Computed values

* V₂GaO₅ (P1̄, triclinic): r2SCAN+U effective mass of electrons at an angle of 3° to the crystallographic b axis 1.7 mₑ, electron effective mass in a direction tilted 13 degrees from the a axis 1.9 mₑ
* CsBaF3 (C2/c): r2SCAN meta-GGA [101̄]-direction electron mass 0.47 mₑ, electron effective mass m_e* along the b direction 0.51 mₑ, [101]-direction electron mass 0.57 mₑ
* CsLiCl2F8 (C2/m): r2SCAN meta-GGA electron effective mass m_e* along the b direction 0.52 mₑ, conduction-band effective mass at 3° from [101] 18 mₑ
* NiCeBa₂O₅ (Cmc2₁, orthorhombic): r2SCAN+U electron effective mass along [100] 15 mₑ, m_e* along c 42 mₑ
* C14H10F2N2 (P21/c): r2SCAN+rVV10 electron effective mass m_e* along the b direction 4.5 mₑ, m_e* along c 6.0 mₑ, electron effective mass along [100] 48 mₑ
* TaH₆C₂O₂Br₃ (P1̄, triclinic): r2SCAN+rVV10 conduction-band effective mass at 9° from [11̄1̄] 14 mₑ, conduction-band effective mass at 25° from [101] 19 mₑ, effective mass of electrons (24° from the normal to the a–c plane) 38 mₑ
* V2CoIrGe2 (Pm): r2SCAN meta-GGA effective electron mass at 3° to the c direction 0.51 mₑ, electron effective mass perpendicular to that direction 0.49 mₑ
* CuCdRhF6 (P42nm): r2SCAN meta-GGA electron eff. mass (ab plane) 1.3 mₑ, m_e* along c 34 mₑ